[GGA-PBEsol] structurally amorphous HfSi, melt-quench model (remark: a learned potential made the glass): typical Hf–Hf nearest-neighbor distance = 3.04 Å, typical nearest-neighbour distance from Hf to Si = 2.64 Å, typical Si–Si nearest-neighbor distance = 2.46 Å